gaseous Ti(OMe)4(OMe2)⁻, doublet, anion of: (dimethyl ether)tetramethoxotitanium; ωB97X-D3(BJ); Hirshfeld charge on the Ti atom 0.43 e; least positive Hirshfeld charge on one methoxo ligand -0.39 e; most positive Hirshfeld charge on one methoxo ligand -0.36 e; Hirshfeld charge on the dimethyl ether ligand 0.06 e; Hirshfeld spin population on the Ti atom 0.89; lowest Hirshfeld spin population on one methoxo ligand 0.01
gaseous TiCl4(thf)⁻, doublet, anion of: tetrachloro(tetrahydrofuran)titanium; ωB97X-D3(BJ); Hirshfeld charge on the Ti atom 0.25 e; least positive Hirshfeld charge on one Cl atom -0.36 e; most positive Hirshfeld charge on one Cl atom -0.30 e; Hirshfeld charge on the tetrahydrofuran ligand 0.06 e; Hirshfeld spin population on the Ti atom 0.90; lowest Hirshfeld spin population on one Cl atom 0.00